Relaxed structures from a DFT study of the reaction O-Ti(OEt)3* + H2O → O-Ti(OH)(OEt)2* + EtOH (co-reactant's ligand exchange; following O-H* + Ti(OEt)4 → O-Ti(OEt)3* + EtOH; the grafted Ti is bonded to one O of the surface) on α-cristobalite SiO2(101) with 4.9 single silanols per nm²

They can include metastable forms, forms that only their symmetry keeps from distorting, and reference structures, such as a clean host or a free molecule. Many lattices were held, and may come from another functional. Learned potentials proposed many of the starting structures, and made any amorphous part.

A slab (6 C, 32 H, 68 O, 32 Si and 1 Ti atoms), relaxed in r2SCAN+rVV10 with the first 40 atoms held:
139
Lattice="12.8567 0 0 -2.0524 12.6918 0 0 0 25" pbc="T T F"
H 7.08 2.814 6
H 3.353 5.987 6
H -0.375 9.16 6
H 8.755 12.333 6
H 1.73 0.184 6.474
H 10.859 3.357 6.474
H 7.132 6.53 6.474
H 3.405 9.703 6.474
O 5.86 1.102 7.332
O 2.133 4.275 7.332
O 11.262 7.448 7.332
O 7.535 10.621 7.332
Si 6.589 2.542 7.355
Si 2.862 5.715 7.355
Si -0.866 8.888 7.355
Si 8.264 12.061 7.355
Si 2.254 0.295 7.843
O 9.267 0.518 7.774
Si 11.383 3.467 7.843
O 5.539 3.691 7.774
Si 7.656 6.64 7.843
O 1.812 6.864 7.774
Si 3.929 9.813 7.843
O 10.941 10.037 7.774
O 0 2.816 7.898
O 9.129 5.989 7.898
O 5.402 9.162 7.898
O 1.675 12.335 7.898
Si 5.232 0.017 8.345
O 2.383 1.84 8.29
Si 1.505 3.19 8.345
O 11.512 5.013 8.29
Si 10.634 6.363 8.345
O 7.785 8.186 8.29
Si 6.907 9.536 8.345
O 4.058 11.358 8.29
O 7.806 2.577 8.414
O 4.078 5.75 8.414
O 0.351 8.923 8.414
O 9.481 12.096 8.414
Si 5.382 4.896 8.846
Si 9.101 1.719 8.85
O 10.408 2.669 8.867
O 6.682 5.852 8.865
Si 1.65 8.063 8.852
O 2.953 9.02 8.867
Si 10.779 11.241 8.859
O -0.77 12.189 8.866
O 5.231 0.64 9.839
O 1.546 3.798 9.838
O 10.672 7.003 9.824
O 6.948 10.181 9.82
O 8.845 1.151 10.339
O 5.211 4.326 10.346
O 1.46 7.461 10.341
O 10.567 10.704 10.37
O 0.114 2.096 11.247
O 9.258 5.284 11.218
O 5.455 8.507 11.183
Si 6.262 9.911 11.246
Si 4.599 0.403 11.306
Si 0.882 3.52 11.281
Si 10.016 6.716 11.263
O 1.74 11.689 11.294
O -0.153 4.725 11.593
O 8.97 7.898 11.607
O 5.243 11.11 11.59
O 3.618 1.627 11.688
Si 9.386 1.312 11.856
Si 5.704 4.559 11.869
Si 1.926 7.663 11.878
Si 11.041 10.866 11.913
O 10.854 0.667 11.964
O 7.165 3.93 12.13
O 3.412 7.078 12.133
O -0.343 10.236 12.103
O 5.828 6.128 12.242
O 9.522 2.868 12.279
Si 4.956 7.481 12.339
O 2.02 9.229 12.254
O 5.786 0.403 12.408
Si 12.354 1.105 12.388
O 2.028 3.564 12.425
Si 8.722 4.265 12.367
O 11.174 6.734 12.392
O 7.41 9.888 12.386
Si 1.201 10.618 12.39
O -1.717 12.406 12.402
Si -0.373 5.843 12.744
Si 8.734 9.029 12.742
O 8.366 0.526 12.838
Si 3.395 2.787 12.803
O 4.642 3.818 12.823
O 0.897 6.849 12.829
O 9.998 10.029 12.835
Si 5.045 12.217 12.756
O 12.378 1.9 13.787
O 8.953 4.971 13.824
O 5.186 8.199 13.794
O 1.446 11.225 13.856
H 6.107 8.192 14.101
H -0.475 4.163 14.212
H 9.864 4.933 14.155
O -0.711 5.102 14.155
O 8.387 8.299 14.162
H 4.902 10.512 14.187
O 4.8 11.473 14.184
O 3.194 2.2 14.295
H 8.687 7.386 14.257
H 6.649 2.075 14.391
H 0.042 1.586 14.588
H 3.913 1.693 14.747
H 2.49 8.268 14.696
H -0.707 9.708 15.047
H 10.956 10.988 15.305
H 1.796 1.871 15.368
C 6.478 2.322 15.441
H 5.737 3.125 15.486
Ti 1.954 11.643 15.559
O 4.797 0.598 15.679
O 1.034 1.455 15.819
C 2.41 8.033 15.758
C -1.335 10.194 15.799
H 7.416 2.7 15.857
H 2.753 7.006 15.906
H 1.357 8.089 16.049
H 1.391 0.587 16.084
H 6.773 0.317 16.188
C 6.019 1.11 16.223
H 10.809 9.456 16.178
H 4.307 8.915 16.278
O 2.843 10.333 16.336
O 0.381 11.777 16.466
C 3.251 8.998 16.561
C -0.501 10.756 16.931
H 5.836 1.372 17.272
H 0.091 9.969 17.417
H 3.174 8.802 17.637
H -1.141 11.208 17.698

A slab (6 C, 32 H, 68 O, 32 Si and 1 Ti atoms), relaxed in r2SCAN+rVV10 with the first 40 atoms held:
139
Lattice="12.8567 0 0 -2.0524 12.6918 0 0 0 25" pbc="T T F"
H 7.08 2.814 6
H 3.353 5.987 6
H -0.375 9.16 6
H 8.755 12.333 6
H 1.73 0.184 6.474
H 10.859 3.357 6.474
H 7.132 6.53 6.474
H 3.405 9.703 6.474
O 5.86 1.102 7.332
O 2.133 4.275 7.332
O 11.262 7.448 7.332
O 7.535 10.621 7.332
Si 6.589 2.542 7.355
Si 2.862 5.715 7.355
Si -0.866 8.888 7.355
Si 8.264 12.061 7.355
Si 2.254 0.295 7.843
O 9.267 0.518 7.774
Si 11.383 3.467 7.843
O 5.539 3.691 7.774
Si 7.656 6.64 7.843
O 1.812 6.864 7.774
Si 3.929 9.813 7.843
O 10.941 10.037 7.774
O 0 2.816 7.898
O 9.129 5.989 7.898
O 5.402 9.162 7.898
O 1.675 12.335 7.898
Si 5.232 0.017 8.345
O 2.383 1.84 8.29
Si 1.505 3.19 8.345
O 11.512 5.013 8.29
Si 10.634 6.363 8.345
O 7.785 8.186 8.29
Si 6.907 9.536 8.345
O 4.058 11.358 8.29
O 7.806 2.577 8.414
O 4.078 5.75 8.414
O 0.351 8.923 8.414
O 9.481 12.096 8.414
Si 9.101 1.719 8.849
Si 5.382 4.895 8.847
O 10.409 2.67 8.867
O 6.682 5.852 8.865
Si 1.65 8.063 8.852
O 2.953 9.02 8.867
Si 10.778 11.241 8.859
O -0.77 12.188 8.866
O 5.238 0.645 9.837
O 1.55 3.801 9.836
O 10.675 7.003 9.824
O 6.943 10.178 9.822
O 8.848 1.15 10.338
O 5.211 4.327 10.348
O 1.46 7.456 10.34
O 10.558 10.711 10.373
O 0.127 2.088 11.239
O 9.254 5.289 11.214
O 5.467 8.501 11.198
Si 4.608 0.398 11.303
Si 0.887 3.516 11.277
Si 10.019 6.717 11.263
Si 6.27 9.908 11.256
O 1.755 11.678 11.269
O -0.154 4.716 11.589
O 8.98 7.903 11.609
O 5.25 11.104 11.61
O 3.617 1.611 11.692
Si 9.392 1.318 11.852
Si 5.705 4.551 11.873
Si 1.927 7.655 11.877
Si 11.042 10.87 11.913
O 10.859 0.67 11.96
O 7.169 3.924 12.129
O 3.414 7.072 12.131
O -0.34 10.237 12.079
O 2.021 9.221 12.248
O 9.533 2.875 12.27
O 5.826 6.118 12.254
Si 4.958 7.474 12.349
O 5.79 0.395 12.409
Si 12.359 1.108 12.386
O 2.036 3.565 12.417
Si 8.725 4.266 12.363
O 11.178 6.726 12.392
O 7.426 9.893 12.387
Si 1.205 10.612 12.363
O -1.715 12.406 12.412
Si -0.37 5.833 12.741
Si 8.746 9.03 12.748
O 8.371 0.54 12.837
Si 3.395 2.776 12.802
O 4.649 3.798 12.825
O 0.898 6.839 12.827
O 10.014 10.028 12.848
Si 5.056 12.222 12.767
O 12.377 1.921 13.775
O 8.955 4.972 13.82
O 5.172 8.191 13.807
O 1.439 11.235 13.824
O -0.704 5.086 14.15
H 6.089 8.193 14.123
H -0.492 4.139 14.189
H 9.865 4.933 14.152
O 8.398 8.297 14.165
H 4.859 10.539 14.223
O 4.838 11.505 14.211
O 3.168 2.196 14.293
H 8.688 7.379 14.255
H 6.537 2.021 14.525
H 0.032 1.629 14.591
H 2.63 8.161 14.732
H 3.861 1.675 14.764
H -0.625 10.045 15.318
H 1.768 1.924 15.386
C 6.365 2.259 15.578
H 5.64 3.077 15.63
Ti 1.817 11.618 15.56
O 4.651 0.563 15.778
O 0.997 1.534 15.842
C 2.31 7.998 15.762
H 1.224 8.119 15.817
H -1.805 11.236 15.864
H 7.309 2.612 16.002
H 2.553 6.968 16.035
H 1.324 0.653 16.106
C -0.876 10.723 16.145
H 6.618 0.241 16.302
C 5.878 1.046 16.341
O 2.72 10.307 16.327
O 0.144 11.717 16.282
H 4.103 8.841 16.616
C 3.015 8.97 16.68
H 11.012 9.213 17.329
H 5.687 1.297 17.39
C -1.051 9.958 17.438
H 2.717 8.822 17.725
H -0.126 9.442 17.709
H -1.32 10.636 18.25

A slab (6 C, 32 H, 68 O, 32 Si and 1 Ti atoms), relaxed in r2SCAN+rVV10 with the first 40 atoms held:
139
Lattice="12.8567 0 0 -2.0524 12.6918 0 0 0 25" pbc="T T F"
H 7.08 2.814 6
H 3.353 5.987 6
H -0.375 9.16 6
H 8.755 12.333 6
H 1.73 0.184 6.474
H 10.859 3.357 6.474
H 7.132 6.53 6.474
H 3.405 9.703 6.474
O 5.86 1.102 7.332
O 2.133 4.275 7.332
O 11.262 7.448 7.332
O 7.535 10.621 7.332
Si 6.589 2.542 7.355
Si 2.862 5.715 7.355
Si -0.866 8.888 7.355
Si 8.264 12.061 7.355
Si 2.254 0.294 7.843
O 9.266 0.518 7.774
Si 11.383 3.467 7.843
O 5.539 3.691 7.774
Si 7.656 6.64 7.843
O 1.812 6.864 7.774
Si 3.929 9.813 7.843
O 10.942 10.037 7.774
O 0 2.816 7.898
O 9.129 5.989 7.898
O 5.402 9.162 7.898
O 1.675 12.335 7.898
Si 5.232 0.017 8.345
O 2.383 1.84 8.29
Si 1.505 3.19 8.345
O 11.512 5.013 8.29
Si 10.634 6.363 8.345
O 7.785 8.186 8.29
Si 6.907 9.536 8.345
O 4.058 11.358 8.29
O 7.806 2.577 8.414
O 4.078 5.75 8.414
O 0.351 8.923 8.414
O 9.48 12.096 8.414
Si 10.777 11.24 8.841
Si 9.11 1.722 8.852
O 10.41 2.679 8.865
Si 5.378 4.893 8.857
O 6.682 5.848 8.865
Si 1.645 8.064 8.851
O 2.955 9.015 8.869
O -0.772 12.189 8.869
O 5.256 0.626 9.849
O 1.537 3.85 9.811
O 10.689 7.008 9.819
O 6.927 10.127 9.852
O 1.391 7.492 10.339
O 10.521 10.662 10.324
O 8.958 1.155 10.357
O 5.198 4.321 10.359
O 0.161 2.107 11.207
O 9.233 5.31 11.19
Si 10.022 6.722 11.249
Si 4.637 0.352 11.319
Si 0.895 3.552 11.252
Si 6.306 9.885 11.324
O 1.814 11.619 11.273
O 5.501 8.488 11.355
O -0.166 4.715 11.613
O 8.992 7.915 11.594
O 3.618 1.546 11.705
O 5.326 11.115 11.679
Si 11.094 10.829 11.823
Si 9.464 1.371 11.882
Si 5.683 4.52 11.895
Si 1.928 7.636 11.859
O -0.308 10.148 11.916
O 3.393 6.98 11.961
O 10.934 0.754 12.134
O 7.166 3.909 12.115
O -1.609 12.379 12.246
O 9.569 2.936 12.276
Si 8.708 4.298 12.35
O 5.783 6.072 12.315
O 2.052 9.186 12.31
Si 1.198 10.559 12.336
O 5.803 0.336 12.447
Si 12.496 1.085 12.36
O 2.07 3.592 12.352
O 11.17 6.727 12.388
Si 4.884 7.419 12.419
O 7.491 9.884 12.437
Si -0.375 5.851 12.749
Si 8.833 9.037 12.744
O 8.414 0.606 12.835
Si 3.369 2.731 12.791
O 4.661 3.702 12.846
O 0.904 6.835 12.832
O 10.079 10.056 12.817
Si 5.129 12.256 12.812
O -0.099 1.766 13.82
O 8.918 5.034 13.798
O 1.223 11.236 13.799
O 4.795 7.997 13.908
H 0.83 1.792 14.107
H 9.826 5.006 14.137
O 2.938 2.152 14.238
O -0.733 5.141 14.174
H 8.65 7.341 14.194
O 8.699 8.308 14.202
H -0.379 4.254 14.318
O 5.11 11.636 14.311
H 5.484 8.492 14.423
H 6.45 1.981 14.588
H 4.388 11.08 14.664
H 3.56 1.596 14.768
H 2.467 7.923 15.032
H 6.337 10.291 15.06
H -1.727 11.368 15.119
H 7.331 9.097 15.153
H -1.212 9.674 15.203
O 6.446 9.398 15.425
H 5.392 3.071 15.5
Ti 1.772 11.508 15.513
C 6.138 2.278 15.592
O 4.475 0.521 15.676
O 3.147 10.394 15.837
C -1.662 10.492 15.771
H 10.18 10.192 16.045
H 7.009 2.688 16.112
C 2.296 8.132 16.088
H 1.264 8.469 16.229
C 5.594 1.096 16.363
H 6.363 0.325 16.479
H 4.309 8.833 16.453
H 2.429 7.201 16.646
C 3.279 9.171 16.579
O 0.473 11.18 16.672
C -0.851 10.805 17.007
H 5.257 1.403 17.361
H 3.117 9.405 17.638
H -1.298 11.627 17.577
H -0.789 9.932 17.67

A slab (6 C, 30 H, 67 O, 32 Si and 1 Ti atoms), relaxed in r2SCAN+rVV10 with the first 40 atoms held:
136
Lattice="12.8567 0 0 -2.0524 12.6918 0 0 0 25" pbc="T T F"
H 7.08 2.814 6
H 3.353 5.987 6
H -0.375 9.16 6
H 8.755 12.333 6
H 1.73 0.184 6.474
H 10.859 3.357 6.474
H 7.132 6.53 6.474
H 3.405 9.703 6.474
O 5.86 1.102 7.332
O 2.133 4.275 7.332
O 11.262 7.448 7.332
O 7.535 10.621 7.332
Si 6.589 2.542 7.355
Si 2.862 5.715 7.355
Si -0.866 8.888 7.355
Si 8.264 12.061 7.355
Si 2.254 0.294 7.843
O 9.266 0.518 7.774
Si 11.383 3.467 7.843
O 5.539 3.691 7.774
Si 7.656 6.64 7.843
O 1.812 6.864 7.774
Si 3.929 9.813 7.843
O 10.942 10.037 7.774
O 0 2.816 7.898
O 9.129 5.989 7.898
O 5.402 9.162 7.898
O 1.675 12.335 7.898
Si 5.232 0.017 8.345
O 2.383 1.84 8.29
Si 1.505 3.19 8.345
O 11.512 5.013 8.29
Si 10.634 6.363 8.345
O 7.785 8.186 8.29
Si 6.907 9.536 8.345
O 4.058 11.358 8.29
O 7.806 2.577 8.414
O 4.078 5.75 8.414
O 0.351 8.923 8.414
O 9.48 12.096 8.414
Si 9.111 1.722 8.85
Si 10.775 11.238 8.847
O 10.409 2.681 8.864
Si 5.378 4.891 8.853
O 6.68 5.848 8.866
Si 1.651 8.065 8.854
O 2.954 9.021 8.867
O -0.773 12.187 8.869
O 5.242 0.626 9.848
O 1.533 3.839 9.818
O 10.677 7.011 9.82
O 6.917 10.166 9.832
O 5.193 4.301 10.346
O 10.514 10.662 10.332
O 8.955 1.153 10.351
O 1.458 7.49 10.353
O 0.136 2.119 11.228
O 9.197 5.334 11.192
Si 9.991 6.745 11.248
Si 4.604 0.378 11.314
Si 0.88 3.559 11.259
O 5.451 8.524 11.266
Si 6.258 9.93 11.284
O 1.736 11.667 11.278
O -0.171 4.741 11.6
O 8.966 7.942 11.585
O 5.271 11.152 11.641
O 3.609 1.6 11.681
Si 9.437 1.383 11.88
Si 5.676 4.524 11.877
Si 1.922 7.682 11.894
Si 11.039 10.825 11.85
O -0.356 10.158 11.975
O 7.15 3.913 12.129
O 3.393 7.07 12.146
O 10.903 0.766 12.154
O 5.791 6.094 12.227
O 9.558 2.953 12.252
Si 8.694 4.31 12.349
O 2.02 9.241 12.309
O -1.657 12.379 12.267
O 5.76 0.354 12.447
Si 12.464 1.094 12.378
O 2.043 3.607 12.374
O 11.139 6.739 12.39
Si 4.941 7.459 12.382
O 7.428 9.915 12.402
Si 1.15 10.604 12.353
Si -0.396 5.872 12.738
Si 8.743 9.048 12.747
O 8.363 0.642 12.818
Si 3.359 2.758 12.793
O 4.636 3.755 12.846
O 0.871 6.873 12.828
O 10.012 10.049 12.831
Si 5.092 12.272 12.805
O -0.123 1.777 13.836
O 8.915 5.028 13.803
O 1.212 11.274 13.817
O 5.133 8.082 13.871
H 0.805 1.791 14.124
H 9.825 4.992 14.136
H 6.043 8.266 14.144
O 2.961 2.154 14.239
O -0.739 5.153 14.163
H 8.665 7.363 14.213
O 8.441 8.302 14.164
H -0.386 4.265 14.297
O 5.086 11.659 14.291
H 6.428 1.975 14.559
H 4.476 10.972 14.609
H 3.585 1.595 14.759
H 2.635 7.864 14.827
H -1.066 9.594 15.119
H -1.633 11.272 15.093
H 5.407 3.05 15.528
Ti 1.829 11.483 15.516
C 6.159 2.259 15.579
O 4.497 0.505 15.717
C -1.551 10.374 15.712
O 3.181 10.321 15.783
C 2.409 8.025 15.882
H 1.362 8.328 15.979
H 10.295 10.034 15.954
H 7.051 2.665 16.064
H 4.377 8.769 16.348
H 6.425 0.295 16.42
C 5.651 1.067 16.357
H 2.539 7.075 16.407
C 3.332 9.073 16.461
O 0.544 11.105 16.677
C -0.768 10.664 16.973
H 5.362 1.359 17.374
H 3.129 9.236 17.526
H -0.683 9.767 17.6
H -1.257 11.443 17.569

A slab (4 C, 26 H, 67 O, 32 Si and 1 Ti atoms), relaxed in r2SCAN+rVV10 with the first 40 atoms held:
130
Lattice="12.8567 0 0 -2.0524 12.6918 0 0 0 25" pbc="T T F"
H 7.08 2.814 6
H 3.353 5.987 6
H -0.375 9.16 6
H 8.755 12.333 6
H 1.73 0.184 6.474
H 10.859 3.357 6.474
H 7.132 6.53 6.474
H 3.405 9.703 6.474
O 5.86 1.102 7.332
O 2.133 4.275 7.332
O 11.262 7.448 7.332
O 7.535 10.621 7.332
Si 6.589 2.542 7.355
Si 2.862 5.715 7.355
Si -0.866 8.888 7.355
Si 8.264 12.061 7.355
Si 2.254 0.295 7.843
O 9.267 0.518 7.774
Si 11.383 3.467 7.843
O 5.539 3.691 7.774
Si 7.656 6.64 7.843
O 1.812 6.864 7.774
Si 3.929 9.813 7.843
O 10.941 10.037 7.774
O 0 2.816 7.898
O 9.129 5.989 7.898
O 5.402 9.162 7.898
O 1.675 12.335 7.898
Si 5.232 0.017 8.345
O 2.383 1.84 8.29
Si 1.505 3.19 8.345
O 11.512 5.013 8.29
Si 10.634 6.363 8.345
O 7.785 8.186 8.29
Si 6.907 9.536 8.345
O 4.058 11.358 8.29
O 7.806 2.577 8.414
O 4.078 5.75 8.414
O 0.351 8.923 8.414
O 9.481 12.096 8.414
Si 10.774 11.237 8.846
Si 9.11 1.721 8.852
O 10.409 2.679 8.864
Si 5.378 4.891 8.853
O 6.681 5.848 8.865
Si 1.651 8.064 8.851
O 2.953 9.022 8.867
O -0.773 12.185 8.869
O 5.248 0.647 9.835
O 1.532 3.831 9.823
O 10.686 7.01 9.819
O 6.905 10.175 9.832
O 5.193 4.306 10.348
O 1.469 7.469 10.344
O 10.499 10.656 10.327
O 8.955 1.149 10.355
O 0.152 2.108 11.243
O 9.231 5.314 11.189
Si 10.012 6.732 11.25
O 1.767 11.662 11.238
Si 4.607 0.388 11.295
Si 0.893 3.549 11.271
O 5.494 8.495 11.262
Si 6.278 9.914 11.294
O -0.157 4.729 11.622
O 8.979 7.922 11.588
O 3.596 1.588 11.676
O 5.266 11.102 11.705
Si 11.055 10.807 11.835
Si 9.448 1.365 11.885
Si 5.692 4.507 11.877
Si 1.946 7.668 11.878
O -0.335 10.141 11.909
O 10.916 0.746 12.145
O 7.171 3.9 12.101
O 3.42 7.061 12.132
O 9.569 2.931 12.267
Si 8.712 4.295 12.345
O 5.81 6.073 12.253
O 2.05 9.233 12.263
Si 1.169 10.588 12.295
O -1.641 12.358 12.26
O 5.779 0.384 12.411
Si 12.478 1.072 12.381
O 2.06 3.6 12.385
O 11.162 6.739 12.389
Si 4.966 7.443 12.382
O 7.465 9.915 12.394
Si -0.375 5.874 12.748
Si 8.77 9.034 12.746
O 8.382 0.608 12.826
Si 3.373 2.743 12.8
O 4.663 3.723 12.844
O 0.897 6.871 12.822
O 10.052 10.021 12.837
Si 5.08 12.276 12.809
O -0.117 1.734 13.848
O 8.92 5.025 13.794
O 1.212 11.247 13.76
O 5.154 8.093 13.863
H 0.808 1.747 14.145
O 2.993 2.132 14.246
H 9.819 4.969 14.152
O -0.721 5.186 14.185
H 8.689 7.355 14.218
H 6.066 8.206 14.165
O 8.456 8.292 14.163
O 4.949 11.733 14.33
H -0.322 4.327 14.369
H 4.495 10.907 14.553
H 3.633 1.585 14.76
H 2.798 7.667 14.805
H -0.803 9.252 14.956
H 5.502 0.464 15.436
Ti 1.764 11.428 15.476
H -1.477 11.605 15.464
O 4.557 0.429 15.648
H 1.329 8.05 15.729
C 2.395 7.821 15.806
H 10.49 9.293 15.774
O 3 10.169 15.804
C -1.3 9.496 15.9
C -1.089 10.952 16.256
H 2.506 6.887 16.364
C 3.141 8.934 16.505
O 0.291 11.249 16.451
H 4.212 8.711 16.553
H -0.909 8.845 16.686
H -1.608 11.208 17.187
H 2.775 9.074 17.53

A slab (4 C, 26 H, 67 O, 32 Si and 1 Ti atoms), relaxed in r2SCAN+rVV10 with the first 40 atoms held:
130
Lattice="12.8567 0 0 -2.0524 12.6918 0 0 0 25" pbc="T T F"
H 7.08 2.814 6
H 3.353 5.987 6
H -0.375 9.16 6
H 8.755 12.333 6
H 1.73 0.184 6.474
H 10.859 3.357 6.474
H 7.132 6.53 6.474
H 3.405 9.703 6.474
O 5.86 1.102 7.332
O 2.133 4.275 7.332
O 11.262 7.448 7.332
O 7.535 10.621 7.332
Si 6.589 2.542 7.355
Si 2.862 5.715 7.355
Si -0.866 8.888 7.355
Si 8.264 12.061 7.355
Si 2.254 0.295 7.843
O 9.267 0.518 7.774
Si 11.383 3.467 7.843
O 5.539 3.691 7.774
Si 7.656 6.64 7.843
O 1.812 6.864 7.774
Si 3.929 9.813 7.843
O 10.941 10.037 7.774
O 0 2.816 7.898
O 9.129 5.989 7.898
O 5.402 9.162 7.898
O 1.675 12.335 7.898
Si 5.232 0.017 8.345
O 2.383 1.84 8.29
Si 1.505 3.19 8.345
O 11.512 5.013 8.29
Si 10.634 6.363 8.345
O 7.785 8.186 8.29
Si 6.907 9.536 8.345
O 4.058 11.358 8.29
O 7.806 2.577 8.414
O 4.078 5.75 8.414
O 0.351 8.923 8.414
O 9.481 12.096 8.414
Si 9.11 1.722 8.85
Si 10.775 11.237 8.847
O 10.409 2.68 8.864
Si 5.379 4.891 8.852
O 6.68 5.849 8.865
Si 1.651 8.065 8.853
O 2.953 9.022 8.867
O -0.773 12.186 8.869
O 5.24 0.632 9.842
O 1.536 3.833 9.822
O 10.683 7.013 9.818
O 6.903 10.175 9.831
O 5.195 4.301 10.345
O 1.466 7.481 10.349
O 10.51 10.652 10.326
O 8.955 1.149 10.352
O 0.158 2.105 11.238
O 9.231 5.314 11.184
Si 10.009 6.733 11.248
Si 4.608 0.385 11.309
Si 0.896 3.549 11.27
O 5.48 8.502 11.26
Si 6.27 9.917 11.292
O 1.767 11.66 11.289
O -0.159 4.725 11.617
O 8.972 7.918 11.591
O 3.601 1.593 11.678
O 5.265 11.112 11.699
Si 11.056 10.805 11.839
Si 9.455 1.37 11.878
Si 5.695 4.51 11.873
Si 1.943 7.668 11.886
O -0.336 10.139 11.935
O 10.921 0.748 12.136
O 7.173 3.9 12.1
O 3.416 7.057 12.131
O 5.812 6.078 12.237
O 9.576 2.936 12.259
Si 8.714 4.296 12.341
O 2.042 9.226 12.3
Si 1.163 10.584 12.344
O -1.639 12.357 12.257
O 5.786 0.393 12.419
Si 12.482 1.071 12.376
O 2.06 3.601 12.386
O 11.161 6.737 12.385
Si 4.961 7.442 12.378
O 7.455 9.914 12.393
Si -0.379 5.867 12.744
Si 8.761 9.034 12.746
O 8.39 0.616 12.822
Si 3.377 2.749 12.801
O 4.665 3.732 12.843
O 0.896 6.86 12.825
O 10.041 10.02 12.827
Si 5.091 12.285 12.806
O -0.115 1.734 13.843
O 8.923 5.024 13.79
O 1.197 11.226 13.818
O 5.155 8.082 13.861
H 0.808 1.74 14.145
H 9.823 4.971 14.146
O 3.007 2.139 14.25
O -0.728 5.171 14.177
H 8.688 7.367 14.233
H 6.07 8.205 14.152
O 8.44 8.299 14.164
H -0.344 4.303 14.347
O 4.982 11.749 14.329
H 4.502 10.945 14.582
H 3.668 1.607 14.754
H 1.978 7.901 15.017
H -1.169 9.888 15.12
H -1.701 11.579 15.102
H 5.581 0.481 15.329
Ti 1.833 11.473 15.505
O 4.649 0.464 15.597
C -1.629 10.679 15.719
O 3.089 10.22 15.783
H 10.214 10.361 15.976
C 2.054 8.051 16.096
H 4.158 8.513 16.078
C 3.221 8.954 16.427
H 1.113 8.476 16.458
H 2.188 7.073 16.566
O 0.499 11.35 16.659
C -0.825 10.95 16.969
H 3.295 9.127 17.508
H -0.764 10.054 17.601
H -1.278 11.75 17.566

A slab (4 C, 26 H, 67 O, 32 Si and 1 Ti atoms), relaxed in r2SCAN+rVV10 with the first 40 atoms held:
130
Lattice="12.8567 0 0 -2.0524 12.6918 0 0 0 25" pbc="T T F"
H 7.08 2.814 6
H 3.353 5.987 6
H -0.375 9.16 6
H 8.755 12.333 6
H 1.73 0.184 6.474
H 10.859 3.357 6.474
H 7.132 6.53 6.474
H 3.405 9.703 6.474
O 5.86 1.102 7.332
O 2.133 4.275 7.332
O 11.262 7.448 7.332
O 7.535 10.621 7.332
Si 6.589 2.542 7.355
Si 2.862 5.715 7.355
Si -0.866 8.888 7.355
Si 8.264 12.061 7.355
Si 2.254 0.295 7.843
O 9.267 0.518 7.774
Si 11.383 3.467 7.843
O 5.539 3.691 7.774
Si 7.656 6.64 7.843
O 1.812 6.864 7.774
Si 3.929 9.813 7.843
O 10.941 10.037 7.774
O 0 2.816 7.898
O 9.129 5.989 7.898
O 5.402 9.162 7.898
O 1.675 12.335 7.898
Si 5.232 0.017 8.345
O 2.383 1.84 8.29
Si 1.505 3.19 8.345
O 11.512 5.013 8.29
Si 10.634 6.363 8.345
O 7.785 8.186 8.29
Si 6.907 9.536 8.345
O 4.058 11.358 8.29
O 7.806 2.577 8.414
O 4.078 5.75 8.414
O 0.351 8.923 8.414
O 9.481 12.096 8.414
Si 1.648 8.063 8.847
Si 10.782 11.239 8.848
Si 9.107 1.72 8.852
O 10.408 2.676 8.865
Si 5.378 4.893 8.854
O 6.681 5.848 8.865
O 2.953 9.018 8.868
O -0.773 12.194 8.866
O 5.253 0.691 9.81
O 1.547 3.828 9.826
O 10.638 6.998 9.83
O 6.922 10.148 9.84
O 1.422 7.457 10.326
O 10.587 10.66 10.341
O 8.936 1.132 10.35
O 5.185 4.325 10.354
O 0.087 2.157 11.219
O 1.805 11.665 11.176
Si 4.595 0.415 11.253
Si 0.881 3.569 11.268
O 9.207 5.352 11.291
Si 9.997 6.766 11.292
O 5.491 8.498 11.319
Si 6.298 9.899 11.305
O 3.563 1.589 11.645
O -0.134 4.778 11.606
O 8.995 7.979 11.653
O 5.28 11.114 11.651
Si 1.946 7.651 11.843
Si 9.438 1.357 11.876
Si 5.675 4.515 11.887
Si -1.737 10.868 11.856
O 3.409 7.004 12.029
O -0.264 10.234 12.04
O 10.904 0.733 12.131
O 7.142 3.876 12.1
O 9.542 2.921 12.245
O 2.105 9.218 12.199
O -1.606 12.434 12.235
O 5.799 6.072 12.3
Si 1.285 10.608 12.294
O 5.786 0.45 12.352
Si 12.455 1.11 12.362
O 2.023 3.563 12.413
Si 8.676 4.28 12.391
O 11.183 6.773 12.393
Si 4.925 7.427 12.407
O 7.468 9.941 12.42
Si 5.05 12.299 12.72
O 8.386 0.575 12.835
Si 3.356 2.725 12.792
O 4.628 3.724 12.832
Si -0.363 5.901 12.753
O 0.909 6.903 12.837
Si 8.816 9.117 12.801
O 10.086 10.114 12.838
O 1.586 11.279 13.725
O -0.169 1.786 13.828
O 8.808 4.891 13.888
O 5.114 8.011 13.902
H 0.737 1.738 14.17
O 3.033 2.07 14.237
H 9.699 5.093 14.203
O -0.684 5.187 14.179
O 4.679 11.651 14.19
H -0.375 4.28 14.296
O 8.695 8.49 14.288
H 4.486 8.617 14.347
H 6.575 2.103 14.469
H 7.937 7.921 14.458
H 5.187 10.888 14.495
H 3.685 1.506 14.699
H 0.016 9.049 14.803
H -0.931 10.529 15.043
Ti 2.552 11.308 15.266
C 6.287 2.349 15.494
H 5.436 3.033 15.454
C -0.57 9.62 15.529
O 3.641 9.761 15.482
O 4.877 0.385 15.675
H -1.439 9.019 15.809
H 7.124 2.874 15.963
H 3.314 9.145 16.147
C 5.948 1.102 16.282
H 6.829 0.45 16.353
O 1.33 10.823 16.458
C 0.248 9.96 16.756
H 0.653 9.049 17.22
H 5.64 1.361 17.303
H -0.371 10.463 17.508
